{"compound": "PtSnBr6", "space_group": "R-3", "method": "rev-vdW-DF2", "volume [Å³ per atom]": 29.2}